[r2SCAN] HfSnS₄ (Imma, #74): hole conductivity effective mass (directional harmonic mean) = 0.739 mₑ
[PBE+D3(BJ)] CdI2-type HfS₂, 2D slab, 1 layer: hole conductivity effective mass (directional harmonic mean) = 0.252 mₑ
[PBE+D4] Cs₂KGaCl₆ (F4̄3m, #216) (remark: doubtful): hole conductivity effective mass (directional harmonic mean) = 3.323 mₑ
[PBEsol] ordered CsSn₀.₅Ge₀.₅Br₀.₅Cl₂.₅ (Pmmm, #47) (remark: doubtful: the gap is so narrow that the bands may be inverted): hole conductivity effective mass (directional harmonic mean) = 0.047 mₑ
[PBE] Sn₂GeSeTe₂ (P3m1, #156): hole conductivity effective mass (directional harmonic mean) = 0.147 mₑ, G_VRH = 19.91 GPa, polycrystalline Young's modulus (Hill) = 49.51 GPa, elastic tensor component C11 = 74.71 GPa, elastic tensor component C12 = 18.94 GPa
[PBEsol] ordered Cd₀.₅Mg₀.₁₂₅Zn₀.₃₇₅Te (I4̄m2, #119): hole conductivity effective mass (directional harmonic mean) = 0.181 mₑ, mixing energy relative to CdZnTe₂ and CdMgTe₂ in the P4̄m2 structure = 4.018 meV atom⁻¹
[PBE+D3(BJ)] In₆Al₅GaS₆Se₆ (P31m, #157): hole conductivity effective mass (directional harmonic mean) = 0.349 mₑ, mixing energy relative to InGaSSe and InAlSSe in the P3m1 structure = 1.881 meV atom⁻¹
[r2SCAN] ordered Al₀.₇₅Ga₀.₂₅Sb₀.₂₅As₀.₇₅ (R3m, #160): hole conductivity effective mass (directional harmonic mean) = 0.203 mₑ, G_VRH = 41.50 GPa, polycrystalline Young's modulus (Hill) = 103.7 GPa, mixing energy relative to Al₄SbAs₃ and Ga₄SbAs₃ in the P4̄3m structure = 2.680 meV atom⁻¹, polycrystalline Poisson's ratio ν (Hill average) = 0.249, empirically predicted hardness HV = 6.266 GPa
[PBE] Tl2Ga2SeS3 (Pma2): hole conductivity effective mass (directional harmonic mean) = 0.576 mₑ
[GLLB-SC] W₃S₅Se (Cm, #8), 2D slab, 1 layer: hole conductivity effective mass (directional harmonic mean) = 0.410 mₑ
[LDA] InGa3P3As (P1): hole conductivity effective mass (directional harmonic mean) = 0.137 mₑ
[r2SCAN+D4] In2AlGaS6 (R3): hole conductivity effective mass (directional harmonic mean) = 0.671 mₑ
[LDA] WMoS3Se (Cm), sheet, 1 layer: hole conductivity effective mass (directional harmonic mean) = 2.588 mₑ
[r2SCAN] ordered CsPbI₀.₅Br₂.₅ (I4/mmm, #139): hole conductivity effective mass (directional harmonic mean) = 0.173 mₑ
[vdW-DF-cx] MnNi₂Cl₆ (C2/m, #12) (remark: doubtful): hole conductivity effective mass (directional harmonic mean) = 1.784 mₑ
[PBEsol] TiPt₂Te₂Se₄, 2D slab (remark: doubtful: the gap is so narrow that the bands may be inverted): hole conductivity effective mass (directional harmonic mean) = 0.457 mₑ